Computed values

low-density a-InGaZnO4 (ρ = 4.75 g/cm³), O atom (neighbours Ga at 1.86 Å (which has 4 O), Zn at 1.99 Å (4 O), In at 2.34 Å (6 O), In at 2.44 Å (5 O); 2.9 Å from the defect) at an O vacancy holding one H (charge -1; as H on metal; the missing O was bonded to 2 In and 1 Zn; nearest metals Zn at 1.8 Å, In at 2.3 Å, In at 2.3 Å, Ga at 3.2 Å and Ga at 3.7 Å); HSE06 ΔSCF on r2SCAN geometries (remark: not checked against measurements; a learned potential made the glass; metals trap two of the electrons, and in HSE06 such forms are almost never as stable as charge +1; without the cell's charged background, about 0.2 eV higher per unit of positive charge); O 1s core-level binding energy shift relative to the O average in the defect-free film -0.61 eV
dehydrated amorphous SiO2 with strained, exposed Si sites and 1.4 free OH/nm², C atom (in C3H7O; bonded to 3 H and C; one of 2 alike) of reacted iPrOH (split into C3H7O (on Si) and H (on O)), 0.69 nm⁻² coverage; PBEsol ΔSCF on r2SCAN+rVV10 geometries (remark: its lab check passed, but had no case like this; one small patch, and a learned potential made the glass; the surface is metastable, as it has a lower form; other products may be lower); C 1s binding energy (referenced to the vacuum level of the adsorbate-free surface, calibrated to one measured line) 290.38 eV